First-principles data

We ran r²SCAN with spin–orbit coupling on conduction electrons in half-Heusler ErAuSn in F-43m, #216 (remark: The undoped crystal's own electrons and holes change the coefficient by 10 μV/K or more up to 10²⁰ per cm³ at 300 K, up to 10²⁰ at 600 K and up to 10²⁰ at 900 K, and the second set's often at heavier doping and lower temperature too. Those values hang on the overlap, and on giving electrons and holes the same relaxation time. r2SCAN can close a real gap. In the DFT code and without spin-orbit coupling, HSE06 gives these bands a gap of 0.20 eV) and found that its highest power factor over relaxation time (300 K) is 12 ×10¹⁰ W/(m K² s), its highest power factor over relaxation time (600 K) is 33 ×10¹⁰ W/(m K² s) and its highest power factor over relaxation time (900 K) is 56 ×10¹⁰ W/(m K² s).

When conduction electrons in AgBS2 in I-42d, #122 is calculated with HSE06 with spin–orbit coupling, the Seebeck coefficient at 900 K (doping 1e+18 per cm³) is -511 μV/K, the Seebeck coefficient at 900 K (doping 1e+19 per cm³) is -316 μV/K and the Seebeck coefficient at 900 K (doping 1e+20 per cm³) is -142 μV/K.

When Sc2Zr8O19 in P-4m2, #115 is calculated with r2SCAN meta-GGA, the volume is 11.4 Å³ per atom.

We ran r²SCAN with spin–orbit coupling on p-type transport in ilmenite cadmium metatitanate in R-3, #148 and found that its Seebeck coefficient at 300 K (doping 1e+18 per cm³) is 780 μV/K, its Seebeck coefficient at 300 K (doping 1e+19 per cm³) is 581 μV/K, its Seebeck coefficient at 300 K (doping 1e+20 per cm³) is 384 μV/K and its Seebeck coefficient at 300 K (doping 1e+21 per cm³) is 193 μV/K.